Calculated properties

Task: estimate the ωB97M-V//r2SCAN+rVV10 result for SiF4 adsorbate on an unpassivated Si0.5Ge0.5(100) substrate, p(2×2) buckled-dimer reconstruction (coverage 0.82 per nm², reacted: split into SiF3 (on Ge) and F (on Si), 1 Si-F bond opened) (remark: the same calculation in r2SCAN+rVV10 missed its lab check; one random arrangement of the alloy; other products may be lower).
Answer: reactive adsorption energy from the gas (negative if exothermic) -1.62 eV

Task: estimate the rev-vdW-DF2//r2SCAN+rVV10 result for Me3Al adsorbed on Ge(100)-(2×1) terminated by one Cl on each dimer atom (coverage 0.78 per nm², reacted: split into AlC2H6Cl (with Cl from the surface, on Cl) and CH3 (on Ge), 1 Al-C bond opened) (remark: not checked against measurements; counts from the monomer, though the vapour can be largely dimers; other products may be lower).
Answer: reactive adsorption energy from the gas (negative if exothermic) -1.62 eV

Task: estimate the rev-vdW-DF2//r2SCAN+rVV10 result for AlN(10-10) with one NH2 on each top Al and one H on each top N, with adsorbed HCl (coverage 1.08 per nm², reacted: split into Cl (unbound) and H (on N), 1 Cl-H bond opened) (remark: not checked against measurements; other products may be lower).
Answer: reactive adsorption energy from the gas (negative if exothermic) -1.42 eV

Task: estimate the r2SCAN+rVV10 result for Rh(111) with adsorbed SiH4 and no other surface species or termination layer (coverage 1.01 per nm², reacted: split into SiH (on Rh) and 3 × H (on Rh), 3 Si-H bonds opened) (remark: this method missed its lab check).
Answer: reactive adsorption energy from the gas (negative if exothermic) -3.90 eV

Task: estimate the rev-vdW-DF2//r2SCAN+rVV10 result for B2H6 adsorbed on hydroxylated bixbyite Y2O3(111), with 3.1 bridging OH per nm² (coverage 0.52 per nm², reacted: split into BH4 (on Y) and BH2 (on O), 2 B-H bonds opened) (remark: not checked against measurements; other products may be lower).
Answer: reactive adsorption energy from the gas (negative if exothermic) -2.27 eV

Task: estimate the r2SCAN+rVV10 result for HfCp2Me2 adsorbed on β-Si3N4(0001) with 6.0 F and 6.0 NH per nm² (coverage 0.67 per nm², reacted: split into HfC11H13F (with F from the surface, unbound) and CH3 (on Si), 1 Hf-C bond opened) (remark: not checked against measurements; other products may be lower).
Answer: reactive adsorption energy from the gas (negative if exothermic) -1.49 eV

Q: What does vdW-DF2 give for GaMe3 adsorbed on bare θ-TaN(0001), ending in Ta (coverage 1.12 per nm², reacted: split into GaCH3 (on Ta), CH2 (on Ta), H (on Ta) and CH3 (on Ta), 2 Ga-C and 1 C-H bonds opened) (remark: the same calculation in r2SCAN+rVV10 missed its lab check; the surface is metastable, as it has a lower form; other products may be lower)?
A: The reactive adsorption energy from the gas (negative if exothermic) is -4.23 eV.

Task: estimate the rev-vdW-DF2 result for AlMe2(OiPr) adsorbed on Ru(0001), with a full layer of H in fcc hollows (coverage 0.99 per nm², reacted: split into AlC4H10O (on Ru) and CH4 (with H from the surface, unbound), 1 Al-C bond opened) (remark: not checked against measurements; counts from the monomer, though the vapour can be largely dimers; other products may be lower).
Answer: reactive adsorption energy from the gas (negative if exothermic) -1.81 eV

Task: estimate the rev-vdW-DF2 result for MoF6 adsorbed on bare CoSi2(111), ending in a Si-Co-Si trilayer (coverage 0.91 per nm², reacted: split into MoF4 (on Co and Si) and 2 × F (on Si), 2 Mo-F bonds opened) (remark: not checked against measurements; other products may be lower).
Answer: reactive adsorption energy from the gas (negative if exothermic) -2.73 eV

Task: estimate the rev-vdW-DF2 result for AlHMe2 adsorbed on bare Ir(111) (coverage 0.98 per nm², reacted: split into AlCH3 (on Ir), H (on Ir) and CH3 (on Ir), 1 Al-H and 1 Al-C bonds opened) (remark: the same calculation in r2SCAN+rVV10 missed its lab check; counts from the monomer, though the vapour can be largely dimers; other products may be lower).
Answer: reactive adsorption energy from the gas (negative if exothermic) -3.51 eV

Q: What does vdW-DF2 give for Cu(111) with adsorbed GeF4 and no other surface species or termination layer (coverage 1.14 per nm², reacted: split into GeF3 (on Cu) and F (on Cu), 1 Ge-F bond opened) (remark: the same calculation in r2SCAN+rVV10 missed its lab check; other products may be lower)?
A: The reactive adsorption energy from the gas (negative if exothermic) is -1.81 eV.

Task: estimate the HSE06-D3//r2SCAN+rVV10 result for MoF6 adsorbed on bare monoclinic HfO2(-111) (coverage 0.76 per nm², reacted: split into MoF5 (on Hf and O) and F (on Hf), 1 Mo-F bond opened) (remark: not checked against measurements; other products may be lower).
Answer: reactive adsorption energy from the gas (negative if exothermic) -3.27 eV